Computed values

- WPt6Zn [No. 123], neutral antisite platinum on the zinc sublattice, pure-element reservoirs, 32-atom supercell: vdW-DF2 defect formation energy 1.3 eV
- Sn2Si4C3Ge3 [No. 1], neutral carbon monovacancy (next to 3 Si and 1 Sn), pure-element reservoirs, 24-atom supercell: r2SCAN+SOC (remark: doubtful: it includes the strain energy of another functional's geometry) defect formation energy 0.4 eV
- In5AlAs3Sb3 [No. 6], neutral arsenic monovacancy (site 1 of 3), periodic cell with 24 atoms: GGA-PBEsol calculated energy gap between occupied and unoccupied states 0.000 eV
- Sr4SbP2 [I-42d], In substituting for Sb, 1 in 4: GGA-PBEsol near-Fermi-level density of states (DOS, window half-width ≈ 0.4 eV) 0.377 states/eV per atom
- ZrNi2Si2 [No. 139], substitutional titanium on the zirconium site, site fraction 1/5: vdW-DF near-Fermi-level density of states (DOS, window half-width ≈ 0.4 eV) 0.639 states/eV per atom
- CoCuIn2 [No. 191]: PBEsol+DMFT largest paramagnetic-state d-shell local moment at long times 0.826 μ_B, largest equal-time local magnetic moment of any d shell 1.560 μ_B
- Y2Se2Te [No. 71]: r2SCAN meta-GGA V/N 32 Å^3/atom
- Mn3ZnC2 [No. 194], neutral manganese monovacancy (3-fold site), periodic cell with 48 atoms: HSE12 near-Fermi-level density of states (DOS, window half-width ≈ 0.4 eV) 0.235 states/eV per atom, spin polarization around the Fermi energy -2.51 %, cell spin magnetic moment 60.48 μ_B, largest local magnetic moment (spin contribution) 3.003 μ_B